Computed values

Task: estimate the r²SCAN+rVV10 result for the PbZrO₃ (001) [Pbam]/CaSe (100) [Fm3̄m] interface.
Answer: work of interfacial separation 1.43 J m-2, shortest film–substrate distance 2.51 Å and interface dipole -0.972 eV

Q: What does r²SCAN+rVV10 give for the Lu₂Sn₂O₇ (110) [Fd3̄m]/KTaO₃ (110) [Pm3̄m] interface?
A: The work of interfacial separation is 1.25 J m-2, the shortest film–substrate distance is 2.00 Å and the interface dipole is -0.971 eV.

Task: estimate the r²SCAN+rVV10 result for the LaRh₂ (100) [Fd3̄m]/Y₃TaO₇ (010) [C222₁] interface.
Answer: shortest film–substrate distance 2.36 Å and interface dipole 0.0591 eV

Task: estimate the r²SCAN+rVV10 result for the SrN₂O₆ (110) [Pa3̄]/CuGaS₂ (110) [I4̄2d] interface.
Answer: work of interfacial separation 0.352 J m-2, shortest film–substrate distance 2.10 Å and interface dipole -0.971 eV

Task: estimate the r²SCAN+rVV10 with HSE06 band edges result for YPt₃ (110) [Pm3̄m] on top of YN (100) [Fm3̄m] (remark: this method failed a lab check: a barrier's change between two metals on one substrate).
Answer: φ_Bn -0.0477 eV and φ_Bp 1.11 eV

Q: What does r²SCAN+rVV10 with HSE06 band edges give for the BN (100) [F4̄3m]/Ba₃SiO₅ (001) [I4/mcm] heterojunction?
A: The valence band discontinuity ΔE_v (positive if higher in BN) is -1.41 eV and the conduction band discontinuity ΔE_c (positive if higher in BN) is -0.552 eV.

Q: What does r²SCAN+rVV10 give for P-4m2 CdZnTe2(100) [zincblende (110)] on Fd-3m Si(110)?
A: The work of interfacial separation is 1.32 J m-2, the shortest film–substrate distance is 2.32 Å and the interface dipole is -0.629 eV.

Q: What does r²SCAN+rVV10 give for the GaP (110) [F4̄3m]/Au₂O₃ (110) [Fdd2] interface, lattice match 2?
A: The shortest film–substrate distance is 1.55 Å.

Task: estimate the r²SCAN with HSE06 band edges result for a VSi₂/Cd₂SeTe (001) stack (remark: this method failed a lab check: a barrier's change between two contacts on one III–V crystal; this method failed a lab check: a barrier's change between two nitrides or other such compounds on Si or Ge).
Answer: φ_Bn 0.146 eV and φ_Bp 0.951 eV

Task: estimate the r²SCAN+rVV10 with HSE06 band edges result for ErSb (100) [Fm3̄m] on top of Zr₃GeO₈ (001) [I4̄2m] (remark: this method failed a lab check: a barrier's change between two metals on one substrate; 4f levels left out).
Answer: φ_Bn 1.36 eV and φ_Bp 4.35 eV

Task: estimate the r²SCAN+rVV10 result for GaS/Cu₂WS₄ bilayer.
Answer: interlayer binding energy per unit area 12.1 meV/Å^2, interlayer separation 3.31 Å and interface dipole -0.0625 eV

Q: What does r²SCAN+rVV10 with HSE06 band edges give for AlB₂ (101̄2) [P6/mmm] on top of AgGaTe₂ (110) [I4̄2d] (remark: this method failed a lab check: a barrier's change between two metals on one substrate)?
A: The φ_Bn is 0.497 eV and the φ_Bp is 0.562 eV.

Task: estimate the r²SCAN+rVV10 with HSE06 band edges result for the Cu₂HgSiSe₄ (010) [Pmn2₁]/CaF₂ (111) [Fm3̄m] heterojunction.
Answer: valence band discontinuity ΔE_v (positive if higher in Cu₂HgSiSe₄) 4.62 eV and conduction band discontinuity ΔE_c (positive if higher in Cu₂HgSiSe₄) -3.83 eV

Q: What does r²SCAN+rVV10 give for Fm-3m Ag(110) on Ia-3 AgSbF6(110) (remark: this method failed a lab check: work of separation)?
A: The work of interfacial separation is 0.895 J m-2.

Task: estimate the r²SCAN+rVV10 with HSE06 band edges result for Y₂C (0001) [R3̄m] on top of BN (110) [F4̄3m] (remark: this method failed a lab check: a barrier's change between two metals on one substrate).
Answer: φ_Bn 2.20 eV and φ_Bp 3.59 eV

Task: estimate the r²SCAN+rVV10 result for Pd (111) in contact with SrF₂ (110).
Answer: interface spacing 2.59 Å

Q: What does r²SCAN+rVV10 give for the CaF₂ (110) [Fm3̄m]/ZnAl₂Se₄ (100) [I4̄] interface?
A: The work of interfacial separation is 0.146 J m-2, the shortest film–substrate distance is 3.08 Å and the interface dipole is -0.114 eV.

Task: estimate the r²SCAN+rVV10 result for the OsSi (110) [P2₁3]/GaAs (110) [F4̄3m] interface.
Answer: work of interfacial separation 1.88 J m-2, shortest film–substrate distance 2.27 Å and interface dipole 0.794 eV

Task: estimate the r²SCAN+rVV10 result for the Ga₂Se₃ (010) [Cc]/LaAlO₃ (110) [Pm3̄m] interface.
Answer: work of interfacial separation 1.26 J m-2, shortest film–substrate distance 1.87 Å and interface dipole 0.731 eV

Q: What does r²SCAN+rVV10 give for the Ni₃S₂ (101̄1) [R32]/BaAgP (101̄0) [P6₃/mmc] interface?
A: The shortest film–substrate distance is 2.27 Å and the interface dipole is 0.810 eV.

Task: estimate the r²SCAN+rVV10 with HSE06 band edges result for the CaS (100) [Fm3̄m]/TiCoSb (110) [F4̄3m] heterojunction.
Answer: valence band discontinuity ΔE_v (positive if higher in CaS) -2.01 eV and conduction band discontinuity ΔE_c (positive if higher in CaS) -0.0159 eV

Q: What does r²SCAN+rVV10 with HSE06 band edges give for Pnma GeS(001) on R-3m CdCN2(01-12)?
A: The valence band discontinuity ΔE_v (positive if higher in GeS) is 0.240 eV and the conduction band discontinuity ΔE_c (positive if higher in GeS) is -1.67 eV.

Task: estimate the r²SCAN+rVV10 result for InSb₂S₄Cl in bilayer form (remark: this method failed a lab check: normal stiffness).
Answer: layer-breathing force constant per unit area (K_z) 87.8 GPa/nm

Q: What does r²SCAN+rVV10 with HSE06 band edges give for TaB₂ (0001) [P6/mmm] on top of ZnGeAs₂ (110) [I4̄2d] (remark: this method failed a lab check: a barrier's change between two metals on one substrate)?
A: The φ_Bn is 0.345 eV and the φ_Bp is 0.676 eV.